Simulation summary

Calculations on a neutral N vacancy (site 4 of 6) in Hf5ZrN6 [Cm] (36-atom cell, from the pure elements) with MACE-MPA-0 (machine-learned potential) yield a defect formation enthalpy ΔHf of 3.26 eV.
With DFT (PBEsol), we obtain for a neutral Ca-on-Y antisite (site 1 of 2) in Ca2Y3S6 [C2/m] (33-atom cell, from the pure elements) a defect formation enthalpy ΔHf of 0.12 eV.